When Li solute in Ir (iridium) (Fm-3m, #225) is calculated with RPBE on r2SCAN geometries (remark: the same calculation in r2SCAN missed its lab check on differences between solutes), the equilibrium activation energy of diffusion by vacancies, from its most stable site is 3.80 eV.

We ran transition-state theory on optB88-vdW//r2SCAN+rVV10 on MoO2Cl2 adsorbed on a full inhibitor layer of (diethylamino)trimethylsilane (bound by SiMe3(NEt2) + H* → SiC3H9* + C4H11N; 2.8 per nm²) on amorphous SiO2 surface bearing 4.1 OH groups per nm² (1.45 nm² surface unit cell) (remark: not checked against measurements; one patch of a glass that a learned potential made; the slab has a lower form; with estimated vibrations) and found that its log10 of the rate constant of molecular desorption in s⁻¹ (250 °C) is 12.0 and its log10 of the rate constant of molecular desorption in s⁻¹ (400 °C) is 13.0.

When ScSi in amorphous form (structure obtained by quenching the liquid) is calculated with r2SCAN on PBEsol geometries (remark: a learned potential made the glass), the density of states at the Fermi level is 0.58 states/(eV atom) and the energy above the Cmcm crystal is 0.280 eV/atom.

When an O atom (bonded to 2 In and 1 Zn; 3.78 Å from the defect) at interstitial H (charge +1; as a hydroxyl; nearest metals Zn at 2.3 Å, Zn at 2.4 Å, Zn at 2.5 Å, Zn at 2.6 Å and In at 2.7 Å) in amorphous In-Ga-Zn oxide (In:Ga:Zn = 1:1:4) is calculated with r2SCAN (remark: not checked against measurements; a learned potential made the glass; without the cell's charged background, about 0.2 eV higher per unit of positive charge; with the core hole its sign may differ), the initial-state O 1s binding-energy shift (relative to its element's mean in the defect-free film) is 0.03 eV and the initial-state O 1s binding-energy shift (relative to the same atom without the defect) is 0.19 eV.